DFT results

PBEsol predicts that Sr2MgPbTe4 (space group P2/m) has a hole effective mass (harmonic mean over directions) of 0.921 m0, a G_VRH of 22.29 GPa, a Young's modulus (Voigt–Reuss–Hill average) of 56.53 GPa, a Poisson's ratio (Hill) of 0.268 and a longitudinal wave velocity of the polycrystalline aggregate of 3.492 km/s.
r2SCAN predicts that Pb3ZnS2Se2 (space group R3m) has a hole effective mass (harmonic mean over directions) of 0.742 m0.